Calculated properties

At the DFT-r2SCAN level, Ca3Pd5Zn2 [P4/mbm] shows a Fermi-level density of states of 0.40 per eV per atom.
According to DFT-r2SCAN, Fe1 Hf6 Te2 [No. 189] has a Fermi-level density of states of 0.50 per eV per atom.
At the DFT-r2SCAN level, Fe1 Ge1 V6 [No. 200] shows a Fermi-level density of states of 1.00 per eV per atom.
According to DFT-r2SCAN, B1 Mn1 Si1 [No. 11] has a Fermi-level density of states of 0.10 per eV per atom.
At the DFT-r2SCAN level, La2Pt3AgAs4 [P-4m2] shows a Fermi-level density of states of 0.27 per eV per atom.
At the DFT-r2SCAN level, Ir3 Ni2 Rh1 [No. 15] shows a Fermi-level density of states of 1.08 per eV per atom.
At the DFT-r2SCAN level, Ga1 Pt1 Zr6 [No. 200] shows a Fermi-level density of states of 1.13 per eV per atom.
According to r2SCAN+rVV10, Cr3 Ga1 Te8 V1 [No. 160] has a Fermi-level density of states of 0.15 per eV per atom.